When a Ta$_{2}$AlC(0001)/Ba$_{2}$CaWO$_{6}$(101) stack is calculated with r²SCAN+rVV10, the shortest interfacial contact distance is 1.81 Å and the interface dipole barrier is 4.14 eV.

We ran r²SCAN+rVV10 on a Ta$_{2}$Ni(110)/Cu(111) stack and found that its work of separation is 4.52 J m-2, its shortest interfacial contact distance is 2.62 Å and its CPD is -0.967 eV.